DFT results

crystal & case & method & remark & result \\
\hline
melt-quenched amorphous InGaZnO4 (quench rate 3 K/ps) & In atom (bonded to 6 O; 3.85 Å from the defect) at interstitial H (charge +1; as a hydroxyl; nearest metals Zn at 2.6 Å, Ga at 2.6 Å, Zn at 2.7 Å, In at 2.8 Å and In at 3.2 Å) & r2SCAN & not checked against measurements; a learned potential made the glass; includes a lasting rearrangement of the glass; without the cell's charged background, about 0.2 eV higher per unit of positive charge; with the core hole its sign may differ & initial-state In 1s binding-energy shift (relative to its element's mean in the defect-free film) 0.00 eV; initial-state In 1s binding-energy shift (relative to the same atom without the defect) 0.09 eV \\
clean Au(111) & ordered monolayer of the carboxylic acid C13H26O2 (R-COOH → RCOO* + ½ H2, R = dodecyl), molecules packed at 3.92 per nm², 2 to a cell & rev-vdW-DF2 & this kind of calculation missed its lab check; without the herringbone reconstruction & monolayer thickness (from the uncoated surface's top atom to the molecules', not counting H) 12.9 Å \\
a-Si3N4 surface bearing 4.3 NH2 groups and 4.3 NH groups per nm² & reaction N-H* + Ru(tmm)(CO)3 → N-Ru(CO)3(tmm·H)* (Ru(tmm)(CO)3 = tricarbonyl(trimethylenemethane)ruthenium) at a full inhibitor layer of trichloro(propyl)silane (bound by Si(nPr)Cl3 + H* → SiC3H7Cl2* + HCl; 2.6 per nm²), surface cell area 1.16 nm² & r2SCAN+rVV10 & not checked against measurements; its edge-sharing tetrahedra may be unusually reactive; one patch of a glass that a learned potential made; the slab has a lower form & reaction energy (from the separated reactants to the adsorbed products) 2.15 eV \\
gas-phase reaction SiMe3(OMe) + HF → SiMe3F + MeOH & - & transition-state theory on ωB97M-V//PBE0-D3(BJ) & not checked against measurements; the barrier from the reactants' complex may be much higher & log10 of the rate per molecule in s⁻¹ under 100 Pa of the co-reactant (200 °C) -5.2; log10 of the rate per molecule in s⁻¹ under 100 Pa of the co-reactant (300 °C) -3.9; log10 of the rate per molecule in s⁻¹ under 100 Pa of the co-reactant (400 °C) -3.0 \\